Simulation summary

When strontium magnesium titanium oxide (SrMgTi2O6) in Fm-3m, #225 is calculated with LDA+U (remark: doubtful), the hole mass (harmonic mean over directions) is 1.213 m_e.
When Co5Al in Cmmm is calculated with r2SCAN meta-GGA, the volume is 11.2 Å³/atom.
When NaLiNb2O4 in P-3m1 (1 + 1 superlattice) is calculated with MGGAC, the hole mass (harmonic mean over directions) is 0.697 m_e.
When intermetallic Hf2NbSn in P4/mmm, #123 is calculated with r2SCAN meta-GGA, the density is 11.38 g/cm³, the mean distance to the nearest neighbour is 2.988 Å, the lattice constant a is 3.603 Å, the lattice constant c is 6.390 Å and the mean distance from the Sn site to its 10 nearest neighbours is 3.077 Å.